Simulation summary

formula, case, functional, remark, "ΔE_B(O 1s, initial state) with respect to the pristine-film O average [eV]", initial-state oxygen 1s core-electron binding energy minus that of the same atom without the defect [eV]
a-InGaZnO4 (cooling rate 270 K/ps), "O atom (bonded to 2 Ga and 1 Zn; 3.70 Å from the defect) at interstitial H (charge -1; as H on metal; nearest metals Zn at 1.7 Å, In at 2.0 Å, Zn at 2.1 Å, Ga at 2.7 Å and Ga at 3.4 Å)", r²SCAN, "not checked against measurements; a learned potential made the glass; usually not the lowest form at this charge; without the cell's charged background, about 0.2 eV higher per unit of positive charge; with the core hole its sign may differ", 0.20, 0.00